V3CrSnTe8 (R3m), neutral Te vacancy (next to 1 Cr, 1 Sn and 2 V), 26-atom cell, from the pure elements
functional: SevenNet-0 (machine-learned potential)
formation energy E_f: 1.35 eV

RbKCaH4 (I4mm), neutral Ca vacancy, 35-atom cell, from the pure elements
functional: SCAN+rVV10
remark: doubtful: it includes the strain energy of another functional's geometry
formation energy E_f: 7.28 eV

GaOSr₃ (Pm3̄m), neutral Sr on the Ga site (Sr_Ga), 40-atom supercell, referenced to the pure elements
functional: TM
remark: doubtful: it includes the strain energy of another functional's geometry
formation energy E_f: 2.28 eV

RhIn4 (P2/m), neutral In-on-Rh antisite, 30-atom cell, In-rich
functional: HSE06
remark: doubtful: it includes the strain energy of another functional's geometry
formation energy E_f: 0.73 eV

HfSn₄Ti₆ (R3̄m), neutral Ti on the Hf site (Ti_Hf), 44-atom supercell, referenced to the pure elements
functional: PBEsol
formation energy E_f: 0.42 eV

MnFe5CoNi (Immm), neutral Ni-on-Co antisite, 32-atom cell, from the pure elements
functional: r²SCAN
formation energy E_f: 0.38 eV

Cd₇SeTe₇Zn (R3m), neutral Te on the Cd site (Te_Cd) (site 3 of 7), 48-atom supercell, referenced to the pure elements
functional: PBEsol
formation energy E_f: 2.20 eV

Co₃NiP₄ (Pm), neutral P monovacancy (V_P) (next to 5 Co and 1 Ni), 32-atom supercell, referenced to the pure elements
functional: r²SCAN
formation energy E_f: 0.87 eV

Chevrel-phase Mo₆Se₈Sn, neutral native Mo interstitial (Moᵢ), 30-atom supercell, referenced to the pure elements
functional: r²SCAN
formation energy E_f: 1.17 eV

Ba3NiSb2O9 (P-3m1), neutral Ba vacancy (site 1 of 2), 30-atom cell, from the pure elements
functional: r²SCAN
formation energy E_f: 9.74 eV

CGeSi₂ (Pmc2₁), neutral Ge monovacancy (V_Ge) (site 2 of 2), 32-atom supercell, referenced to the pure elements
functional: r²SCAN
formation energy E_f: 0.79 eV

TaNb6Pd (I4/mmm), neutral Nb-on-Pd antisite, 32-atom cell, from the pure elements
functional: PBEsol
formation energy E_f: 0.21 eV

Al₅As₃GaP₃ (Pm), neutral Al monovacancy (V_Al) (site 2 of 5), 24-atom supercell, referenced to the pure elements
functional: HSE06
remark: doubtful: it includes the strain energy of another functional's geometry
formation energy E_f: 4.89 eV

Ba3ScPb2O9 (P-3m1), neutral Pb vacancy, 30-atom cell, from the pure elements
functional: HSE06
remark: doubtful: it includes the strain energy of another functional's geometry
formation energy E_f: 9.29 eV

NiRhSb₂Ti₂ (R3m), neutral Ti monovacancy (V_Ti) (10-fold site), 24-atom supercell, referenced to the pure elements
functional: WC
remark: doubtful: it includes the strain energy of another functional's geometry
formation energy E_f: -0.15 eV

AlBaSi₂Zn (I4̄m2), neutral Al monovacancy (V_Al), 25-atom supercell, referenced to the pure elements
functional: PBEsol
formation energy E_f: 0.20 eV